Simulation summary

Q: What does r2SCAN+rVV10 give for zinc-blende TaN in F-43m?
A: The DOS at EF is 0.654 states/eV per atom, the mean Fermi speed is 3.730 10⁵ m/s and the ΔE (vs. P-62m phase) is 554.1 meV atom⁻¹.

Task: estimate the PBE+U result for ordered ZnSe0.5Te0.5 in P1, #1 (remark: doubtful: it includes the strain energy of another functional's geometry).
Answer: energy relative to the ordered P3m1 structure -4.408 meV atom⁻¹

Task: estimate the PBEsol result for SiO2 (silicon dioxide) in Ima2, #46 (ε_biax = +1.5% in the (001) plane).
Answer: E(ε) − E(0) 2.665 meV atom⁻¹ and mean in-plane normal stress in the tension-positive convention 1.788 GPa

Task: estimate the EAM (force field) result for Co2Au3 in R-3m, #166.
Answer: minimum optical phonon frequency ω_min at the Γ point (imaginary modes negative) 40.29 cm^-1

Task: estimate the revPBE+D3(BJ) result for Na2CaOF2 in P4/mmm, #123 (under uniaxial strain of +0.5% in the [001] direction).
Answer: theoretical direct band gap 2.461 eV

Task: estimate the PBE+D3(BJ) result for VW2NbS8 in P3m1, #156 (ε_biax = +1.5% in the (0001) plane).
Answer: net spin moment 0.08 μB per atom

Q: What does r²SCAN give for AlLuO3 in P21/m, #11?
A: The volume is 11.1 Å³/atom.

Task: estimate the PBE result for ordered In0.75Al0.25As in R3m, #160.
Answer: enthalpy of formation -0.28 eV per atom